Calculated properties

We ran DD-r²SCANH with spin-orbit coupling on RbPbBr3 (Pnma, No. 62) and found that its DD-r²SCANH direct–fundamental gap difference E_g,dir − E_g is 0.00 eV.
We ran r2SCAN on HfVCrGa4 (P4/nmm, No. 129) and found that its volume per atom is 15.4 Å3/atom.
We ran r²SCAN+rVV10 on Ba2SmInTe5 (Cmc21, No. 36) and found that its formation energy from the elements is -1.57 eV atom⁻¹.
When Y2ThPd (Pnma, No. 62) is calculated with r2SCAN, the total magnetic moment per atom is 0.00 μ_B/atom.